Calculated properties

According to GGA-PBEsol, Mg diffusion along the Σ5(210)[001] symmetric tilt GB in bcc Mo (remark: the same calculation in r2SCAN missed its lab check) has an energy of the substitutional Mg above the most stable state of Mg there of 0.00 eV, an energy of the pair of substitutional Mg and a vacancy on Mo sites above the most stable state of Mg there of 0.47 eV and an energy of the Mg interstitial or interstitialcy above the most stable state of Mg there of 2.16 eV.